Computed values

When Bi interstitial in a-Ti$_{38}$B$_{25}$N$_{37}$ (largest interstitial voids as initial sites, relaxed, arithmetic mean over sites) is calculated with DFT (r2SCAN) (remark: this method missed its lab check; a learned potential made the glass; other atoms move most in some hops; single hops understate the barrier to diffusion), the barrier of the easiest single hop is 3.06 eV and the solution energy at the easiest hop's saddle (against bulk Bi) is 6.54 eV. When B interstitial in a-W$_2$C (largest interstitial voids as initial sites, relaxed, arithmetic mean over sites) is calculated with PBEsol on r2SCAN geometries (remark: the same calculation in r2SCAN missed its lab check; a learned potential made the glass; the glass settled further at some sites; other atoms move most in some hops; some hops end in hardly any well; single hops understate the barrier to diffusion), the barrier of the easiest single hop is 0.97 eV and the solution energy at the easiest hop's saddle (against bulk B) is 0.57 eV. We ran DFT (r2SCAN) on Be interstitial in a-W$_{50}$Si$_{20}$N$_{30}$ (largest interstitial voids as initial sites, relaxed, arithmetic mean over sites) (remark: this method missed its lab check; a learned potential made the glass; single hops understate the barrier to diffusion) and found that its barrier of the easiest single hop is 0.97 eV and its solution energy at the easiest hop's saddle (against bulk Be) is 0.60 eV. When K interstitial in a-Ru$_{70}$Ta$_{30}$ (largest interstitial voids as initial sites, relaxed, arithmetic mean over sites) is calculated with PBEsol on r2SCAN geometries (remark: the same calculation in r2SCAN missed its lab check; a learned potential made the glass; other atoms move most in some hops; single hops understate the barrier to diffusion), the barrier of the easiest single hop is 1.89 eV. When an extra B atom in amorphous WSi2 (relaxed from the largest voids, mean over sites) is calculated with DFT (r2SCAN) (remark: this method missed its lab check; a learned potential made the glass; other atoms move most in some hops; single hops understate the barrier to diffusion), the barrier of the easiest single hop is 0.92 eV and the solution energy at the easiest hop's saddle (against bulk B) is 1.43 eV. We ran DFT (r2SCAN) on Nb interstitial in a-Ti$_{38}$B$_{25}$N$_{37}$ (largest interstitial voids as initial sites, relaxed, arithmetic mean over sites) (remark: this method missed its lab check; a learned potential made the glass; the glass settled further at some sites; single hops understate the barrier to diffusion) and found that its barrier of the easiest single hop is 2.27 eV and its solution energy at the easiest hop's saddle (against bulk Nb) is 1.82 eV. When an extra V atom in amorphous ZrB2 (relaxed from the largest voids, mean over sites) is calculated with RPBE on r2SCAN geometries (remark: the same calculation in r2SCAN missed its lab check; a learned potential made the glass; other atoms move most in some hops; single hops understate the barrier to diffusion), the barrier of the easiest single hop is 1.91 eV and the solution energy at the easiest hop's saddle (against bulk V) is 2.11 eV. We ran DFT (r2SCAN) on an extra Au atom in amorphous Ta4N5 (relaxed from the largest voids, mean over sites) (remark: this method missed its lab check; a learned potential made the glass; single hops understate the barrier to diffusion) and found that its barrier of the easiest single hop is 2.38 eV.